Computed values

* the gas-phase protolysis SiH3N(CH3)2 + HN(CH3)2 → SiH2(N(CH3)2)2 + H2: transition-state theory with Eckart tunneling on CCSD(T)//ωB97X-D3(BJ) (remark: the same calculation in ωB97M-V missed its lab check on rates) log10(k∞/cm³ molecule⁻¹ s⁻¹) at 100 °C -32.3, log10(k∞/cm³ molecule⁻¹ s⁻¹) at 200 °C -28.8, log10(k∞/cm³ molecule⁻¹ s⁻¹) at 300 °C -26.5, log10(k∞/cm³ molecule⁻¹ s⁻¹) at 400 °C -24.8
* one Ta atom on free-standing monolayer h-BN with a single B vacancy, at 6% biaxial tension: r²SCAN+rVV10 (remark: this method missed its lab check) energy at the most stable site relative to an adatom on the pristine sheet -11.30 eV, energy change from an adatom on the pristine sheet to the transition state for crossing the sheet -11.27 eV
* quartz-type germanium oxide, hafnium–nitrogen complex (Hf_Ge–N_O), charge +1, spin 1, about C1 symmetry, nucleus: O with 1 Ge at 1.73 Å and 1 Hf at 1.90 Å, 2.88 Å from the atom with the most spin: r²SCAN on HSE06 geometries oxygen-17 quadrupole coupling constant (QCC) -4.56 MHz, net unpaired spin inside the atomic Voronoi polyhedron 0.017 electrons
* orthorhombic HfSi2 (hafnium disilicide) (Cmcm), free-standing (110) slab, 0.47 nm thick,, 8 atomic planes, both surfaces truncated at the Si plane 0.38 Å above the next Si plane, current in the [001] direction at 300 K: PBEsol + non-self-consistent spin-orbit coupling on rescaled r²SCAN geometries (remark: not checked against measurements) ballistic Landauer conductance per width 4.45 G₀/nm, ballistic conductance normalised to cross-sectional area 0.733 ×10¹⁵ S/m², bulk-normalized ballistic conductance per area 1.76, fraction of bulk conductivity at the same constant scattering time 1.35
* organosilicate glass (SiCOH) with CH2 as a quarter of its bridges (modelled as Si32C16O48H32), reaction Si-O + CH3OH → Si-OCH3 + H-O of one molecule with one Si-O bond, at one 1.62 Å bond picked as typical, with the attacked Si bonded to 4 O, and the leaving O to 2 Si at an angle of 128° to the bond: r²SCAN on r²SCAN+rVV10 geometries (remark: the same calculation in r2SCAN+rVV10 missed its lab check on reaction energies; the glass is a bond-switching model) overall reaction energy from the free gas molecule and guest-free glass to the product (negative if downhill) 1.46 eV
* amorphous ternary oxide containing indium and zinc in a mole ratio of 1 to 5, metal atom (of those within 4 Å) whose 1s level changes most at an O vacancy (charge +2): HSE06 on r²SCAN geometries (remark: such values missed their lab check; a learned potential made the glass; some sites aren't minima in HSE06; some sites include a lasting rearrangement of the glass) ⁶⁷Zn QCC magnitude (C_Q), avg. of 24 sites where the metal is Zn 44.7 MHz, lowest absolute value of C_Q(⁶⁷Zn) across 24 Zn-occupied sites 12.3 MHz, largest absolute ⁶⁷Zn quadrupole coupling constant C_Q among 24 sites occupied by Zn 59.4 MHz, standard deviation (1σ) of the magnitude of the ⁶⁷Zn quadrupolar coupling constant C_Q over 24 Zn sites 14.5 MHz, size of the quadrupole coupling C_Q of ⁶⁷Zn, mean over the 16 sites where it's bonded to 3 O 53.4 MHz, size of the quadrupole coupling C_Q of ⁶⁷Zn, mean over the 8 sites where it's bonded to 4 O 27.3 MHz
* monoclinic InGaZnO4 (indium gallium zinc oxide) (P2/m), magnesium–vacancy complex (Mg_Zn–v_In), ordered-cation cell, In site, coordination number 6 (O), d_avg = 2.19 Å, M = 1 μB (q = -2), M = 0 μB (q = -3): HISS (remark: the same atoms are lower as another defect; the pair isn't bound at some charges; such values missed their lab check) vertical luminescence energy for conduction-band electron capture, initial defect charge -2 0.50 eV, vertical electron photoionization energy of the defect in charge state -3 3.24 eV, classical (Franck-Condon) emission energy for radiative hole capture at charge -3 0.80 eV, E_abs for hole photoemission to the valence band from q = -2 (vertical) 3.55 eV
* a 6-layer stack of WS2 in AbA BcB CaC AbA CaC BcB stacking, sites lettered from the bottom, anions in capitals: r²SCAN+rVV10 (remark: not checked against measurements) VBM weight on layer 6 from the bottom 3 %, energy of the conduction band bottom at K with the top-side vacuum level set to zero -4.043 eV, layer 1 contribution to the CBM (layers counted from the bottom) 100 %, layer 2 contribution to the CBM (layers counted from the bottom) 0.00 %, layer 3 contribution to the CBM (layers counted from the bottom) 0.00 %, layer 4 contribution to the CBM (layers counted from the bottom) 0.00 %
* GaN:Lu (33.3 cat%), layered hexagonal structure with the layers fixed flat, in-plane lattice fixed to that of wurtzite (0001) at -2% biaxial strain, one Ga32Lu16N48 special quasirandom structure: HSE06 on r²SCAN+rVV10 geometries (remark: not checked against measurements) total energy difference with respect to the wurtzite-phase film 444.3 meV per formula unit
* the aqueous cleavage of the Ti-O bond of Ti(OH)3-OTi(OH)3 (a cluster model of TiO2) by H2O2 (keeping its O-O bond), 3 further explicit waters, etchant at 1 mol/L, a path on which the metal first binds the new group: B3LYP-D4/C-PCM (remark: this method missed its lab check; the metal has fewer neighbors than in many solids, so may react far more easily than its film; the metal may hold too few waters; ωB97M-V's barriers on metals are below measured ones; forms with a further bridge, which can be much lower, were left out) increase in Gibbs energy at 25 °C across the pair of points setting the barrier in ωB97M-V 53.1 kJ/mol
* amorphous In-Ga oxide (In:Ga = 2:1), O atom (bonded to 2 In and 1 Ga; 2.67 Å from the defect) at an O vacancy (charge 0; the missing O was bonded to 2 In and 2 Ga; nearest metals Ga at 1.6 Å, Ga at 1.7 Å, In at 2.6 Å, In at 2.8 Å and Ga at 3.4 Å): r2SCAN (remark: not checked against measurements; a learned potential made the glass; includes a lasting rearrangement of the glass; with the core hole its sign may differ) O 1s BE shift (initial state only) vs. mean O BE of the defect-free film 0.27 eV, initial-state chemical shift of the O 1s XPS binding energy from the same atom's defect-free value 0.26 eV
* surface-fluorinated monoclinic HfO2(-111) (F areal density 18.3 nm⁻²), recoil ejection of HfF from the surface, Hf at z_top − 2.23 Å (z_top = highest atom), HfF kicked as one unit along the outward normal with its shared ligands, bonded to the surface via 3 Hf-O, 3 Hf-F and 1 F-Hf, A = 1.31 nm², T = 0 K, 22.28 eV recoil, single trajectory, fragment = kicked atoms + ligands that went with them − any that came off: r²SCAN molecular dynamics restoring force on the departing fragment at 262.76 fs 2.07 eV/Å
* α-cristobalite SiO2(101) with a single-silanol density of 4.9 nm⁻², reaction O-Sc(C5H5)2* + H2O → O-Sc(C5H5)(OH)* + CpH (co-reactant's ligand exchange; following O-H* + ScCp3 → O-Sc(C5H5)2* + CpH; the grafted Sc is bonded to one O and one OH of the surface), 1.63 nm² supercell: HSE06-D3(BJ)//r²SCAN+rVV10 lowest unoccupied eigenvalue of the final-state slab (E_vac = 0, any gas-phase product removed) -1.85 eV
* an α-In2Se3-type monolayer of GaInSe2Te (Se-Ga-Te-In-Se from the bottom), the polar form is the one with its fourfold metal below, in a form with sixfold metals and the middle anion centred (AbCaB), on the polar form's lattice: r2SCAN (remark: not checked against measurements; rough, as the gap is nearly or fully closed; the gap closes away from the polar form, so it's sensitive to the k-mesh) energy difference ΔE with respect to the polar phase 343.54 meV per 5-atom cell
* wurtzite gallium mononitride, tin–vacancy complex (Sn_Ga–v_N), charge +1, spin 1/2, about C1 symmetry, nucleus: Sn with 3 N at 2.10 to 2.13 Å, part of the defect, 3.04 Å from the atom with the most spin: r²SCAN on HSE06 geometries (remark: the isotropic part lacks core polarization) isotropic component of the tin-119 hyperfine tensor -1274 MHz, axial component b of the tin-119 hyperfine tensor (A∥ = A_iso + 2b) -115 MHz
* tetragonal polymorph of ZrO2 (P42/nmc) with 3.12% of its cation sites taken by Mg and 3.12% by W, stress-free, Zr30MgWO64 SQS supercell, one configuration: HSE06 on r²SCAN+rVV10 geometries (remark: not checked against measurements) theoretical energy gap (counting any defect levels) 4.5 eV
* Be substituting for Ga at the 180° domain wall on (21-30) in wurtzite GaN, IDB* with kinks 2.5 u.c. apart, migration step = shift of the existing kinks, q = -1, A_wall = 87 Å² per defect: r²SCAN+rVV10 (remark: not checked against measurements) energy barrier for moving the defect-free domain wall over the same wall area 1.138 eV
* α-Al2O3(0001) after chlorination, with 5.1 terminal Cl/nm² and 5.1 bridging OH/nm², reaction O-H* + AlMe3 → O-AlMe2* + CH4 (first ligand exchange), 1.37 nm² supercell: RPBE//r²SCAN+rVV10 (remark: r2SCAN+rVV10 missed its lab check on barriers) forward barrier, largest rise from a minimum to a saddle point 2.36 eV, ETS relative to the separated reactants 2.90 eV, reverse-direction barrier height, max rise from a minimum to a saddle 3.17 eV, overall activation energy (maximum energy increase from any state to any later state, including desorption) 2.90 eV
* the reaction Ru(EtCp)(dmpd)* → Ru(dmpd)* + (EtCp)* on Ru(0001) precovered with 7.5 NH per nm², 1.59 nm² cell, dmpd: 2,4-dimethylpentadienyl: harmonic transition-state theory on r²SCAN+rVV10//rev-vdW-DF2 (remark: the same calculation in rev-vdW-DF2 missed its lab check on clean surfaces' barriers; the layer has a lower arrangement that the search missed; DFT didn't follow the whole path; may be too fast, as any rise to the separated fragments isn't counted) log10(k1/s⁻¹), forward step, T = 200 °C -4.1, log10(k1/s⁻¹), forward step, T = 300 °C -0.9, log10(k1/s⁻¹), forward step, T = 400 °C 1.4, log10 γ (reaction probability per gas-phase collision with the surface, no blocking by the layer, 300 °C) -9.2
* zircon-type hafnium(IV) silicate, aluminum–silicon complex (Al_Si–Si_Hf), charge -2, spin 1/2, about C1 symmetry, nucleus: Al with 4 O at 1.72 to 1.75 Å, part of the defect, 3.34 Å from the atom with the most spin: r²SCAN on HSE06 geometries ²⁷Al nuclear quadrupole coupling constant (NQCC) -8.84 MHz, net unpaired spin inside the atomic Voronoi polyhedron 0.001 electrons
* amorphous In2O3, O atom (bonded to 3 In; 3.80 Å from the defect) at an O vacancy (charge +2; the missing O was bonded to 4 In; nearest metals In at 2.2 Å, In at 2.6 Å, In at 2.7 Å, In at 2.8 Å and In at 3.6 Å): r2SCAN (remark: such values missed their lab check; a learned potential made the glass; includes a lasting rearrangement of the glass; the sign means little, as η is near 1) ¹⁷O NMR quadrupolar coupling parameter C_Q 4.12 MHz, EFG asymmetry parameter η 0.91
* substitutional Ag at the Si site 0.4 Å below the Sc-terminated ScSi(010) surface, in the c < a < b setting: rev-vdW-DF2 (remark: this method missed its lab check on pure metals) Ag_Si defect formation energy with chemical potentials from solid Ag and solid Si 1.40 eV, E_segr from a like site at 5.4 Å depth to this site (negative if exothermic) -0.39 eV
* decomposition of SiH3CH3* to SiH2CH3* + H* over silicon-terminated TaSi2(10-12) with preadsorbed chlorine (9.2 atoms/nm²), surface cell area 1.53 nm²: rev-vdW-DF2 (remark: the layer has a lower arrangement that the search missed; the surface itself rearranges; the layer rearranges into a higher form than its reference, and a lower one may exist; may include a further rebuilding of the surface; the layer is metastable) Si–H distance in the transition state, breaking bond 1.97 angstrom, absolute value of the transition-state imaginary frequency, frozen slab 125 1/cm, net charge on the adsorbate at the saddle point (Bader partitioning) -0.19 e, zero-point vibrational energy correction to the forward reaction barrier -0.01 eV
* amorphous In-Ga-Zn oxide (In:Ga:Zn = 1:3:6), Zn atom (bonded to 5 O; to 4 O without the defect; 2.64 Å from the defect) at interstitial H (charge -1; as a hydroxyl; nearest metals Zn at 2.3 Å, Zn at 2.4 Å, Ga at 2.6 Å, Zn at 2.6 Å and In at 3.0 Å): HSE06 on r²SCAN geometries (remark: such values missed their lab check; a learned potential made the glass; metals trap two of the electrons, and in HSE06 such forms are almost never as stable as charge +1; includes a lasting rearrangement of the glass) nuclear quadrupole coupling constant C_Q of ⁶⁷Zn 32.6 MHz